DFT results

| formula | system | functional | remark | d_avg of the bonds involved in the stretching mode [Å] |
|---|---|---|---|---|
| α-cristobalite SiO2(101) surface with 4.9 single silanol groups per nm² | band of the symmetric C-H stretch of CH3 bonded to Hf (one mode per cell) at the reacting site after the step O-H* + Hf(MeCp)2Me(OMe) → O-Hf(MeCp)2Me* + MeOH, 1.6 nm² cell | rev-vdW-DF2 | the product may have lower forms | 1.105 |